{"formula": "C6H2F4O2", "sg": "P21/c", "case": "+3% biaxial strain in the (010) plane", "xc": "GLLB-SC", "theoretical band gap [eV]": 5.22}
{"formula": "tetragonal Ru2NdAsP", "sg": "I4mm, #107", "xc": "DFT-HSE06", "theoretical band gap [eV]": 0.00}
{"formula": "Rh5Au", "sg": "P4/mmm", "case": "on the lattice of Rh5Ni", "xc": "DFT-r2SCAN", "theoretical band gap [eV]": 0.00}
{"formula": "tetragonal Zr2Ba2O5", "sg": "P4/mmm, #123", "xc": "SCAN", "theoretical band gap [eV]": 0.00}